First-principles data

[r2SCAN] MgWB4 [P6/mmm]: avg. Im ε_inter for λ from 800 to 2500 nm = 32
[HSE06] NH4PdCl3 [P-4m2]: calculated direct gap E_g^dir = 2.04 eV
[r2SCAN] Fe2IrZn [P4/mmm]: interband ε_2 at 0.5 eV = 39, interband ε_2 at 0.75 eV = 32, interband ε_2 at 1 eV = 34, interband ε_2 at 1.25 eV = 36, interband ε_2 at 1.5 eV = 33, interband ε_2 at 2 eV = 27
[r2SCAN+U] UV2O6 [P-31m]: K/μ = 2.75, speed of longitudinal sound waves = 6.70 km/s, speed of sound (transverse waves) = 3.31 km/s, v_m = 3.72 km/s, Debye temperature = 492 K, glass limit of κ_lat = 1.5 W/m·K
[r2SCAN+rVV10] Hf2AsSe2 [R-3m]: d_NN(Hf–Se) = 2.67 Å, d_NN(Hf–As) = 2.69 Å
[r2SCAN] Sc2Mg3Cu4 [P-3m1]: shortest Cu–Cu distance = 2.47 Å, d_NN(Sc–Cu) = 2.64 Å, d_NN(Mg–Cu) = 2.67 Å
[r2SCAN] Mg6MnS8 [Fm-3m]: m_e* (DOS) = 0.80 m0, effective density of states in the conduction band at 300 K = 1.8e+19 per cm³, separation between the lowest conduction band and the next one of the same spin = 0.39 eV, hole mass = 1.4 m0, effective hole mass for density of states calculations = 5.1 m0, 300 K effective density of valence-band states N_V = 2.8e+20 per cm³
[r2SCAN] ZrNiCuGa [F-43m]: L* = 71, a* (CIELAB colour) = 6, CIELAB b* = -3, CIELAB chroma C* = 7